Li2NiO2 [Immm]; r²SCAN; Bader charge of O: -1.33 e